Computed values

At the GW (G0W0 from PBE) level, ordered Mg$_{0.75}$Zn$_{0.25}$O (Pmmm, orthorhombic) (-1% uniaxial strain along [100]) shows a theoretical minimum direct band gap of 5.719 eV.